[optPBE-vdW] tetragonal YMnPdSi2 (100) in I-4m2, #119, 8.0 Å thick film: density of states within about 0.2 eV of the Fermi level = 0.769 states/eV per atom, spin polarisation near the Fermi level = -17.62 %, largest spin moment on one atom = 3.343 μB
[DFT-HSE06] CuZn2Al, (100) slab, film thickness ~9 Å, plane indexed on the ordered lattice, Au replacing the outermost Al atoms (remark: doubtful): density of states within about 0.2 eV of the Fermi level = 0.238 states/eV per atom
[rMS-RPBEl] tetragonal MgGa2Al2 (100) in I4/mmm, #139, 4.1 Å thick film (remark: doubtful): density of states within about 0.2 eV of the Fermi level = 0.387 states/eV per atom
[DFT-r2SCAN] Pt2GeBi in Pbcm, (010) surface, 10.9 Å film: density of states within about 0.2 eV of the Fermi level = 0.476 states/eV per atom
[r2SCAN+rVV10] Pt6Zn8Al in R-3, (10-11) surface, 11.7 Å film: density of states within about 0.2 eV of the Fermi level = 0.342 states/eV per atom
[DFT-HSE06] ScNi4As2 in P42/mnm, (001) surface, 3.7 Å film: density of states within about 0.2 eV of the Fermi level = 0.373 states/eV per atom
[DFT-HSE06] trigonal HfNbInC (11-20) in P-3m1, #164, 6.4 Å thick film: density of states within about 0.2 eV of the Fermi level = 0.428 states/eV per atom
[GAM] hexagonal TaPd3 in P6_3/mmc, #194: density of states within about 0.2 eV of the Fermi level = 0.521 states/eV per atom
[DFT-r2SCAN] Mn5Fe2Ni3 in Cmmm, (110) surface, 9.3 Å film (remark: doubtful: this method may have relaxed the cell to another structure than the given one): density of states within about 0.2 eV of the Fermi level = 0.396 states/eV per atom, spin polarisation near the Fermi level = -11.68 %, largest spin moment on one atom = 4.056 μB
[vdW-DF-C09] tetragonal Zr2PdZn2 (100) in P4/mbm, #127, 10.0 Å thick film: density of states within about 0.2 eV of the Fermi level = 0.788 states/eV per atom
[DFT (LDA)] CoPt5 in P4/mmm: density of states within about 0.2 eV of the Fermi level = 1.436 states/eV per atom, spin polarisation near the Fermi level = -5.51 %, largest spin moment on one atom = 1.814 μB
[DFT-PBEsol] tetragonal Ru4FeIr4 (101) in I4/mmm, #139, 6.8 Å thick film: density of states within about 0.2 eV of the Fermi level = 1.275 states/eV per atom, spin polarisation near the Fermi level = 1.80 %, largest spin moment on one atom = 2.468 μB